formula  case  method  EA [eV]
Y2Se3  neutral selenium vacancy (6-fold site) in a sheet, 35-atom cell  vdW-DF-C09  4.57